DFT results

compound, case, theory, d(N–O) for the bond broken by the reaction [Å], N-O Mayer bond order (bond broken by the reaction), Ru–O separation for the bond created by the reaction [Å], Ru–O Mayer BO (bond made in the reaction)
first-order saddle point of the gas-phase OAT reaction RuH₂(PF₃)₃ + N₂O -> RuH₂(O)(PF₃)₃ + N₂, "triplet-state reaction, step 1 out of 2", ωB97X-D3(BJ), 1.30, 1.16, 2.41, 0.37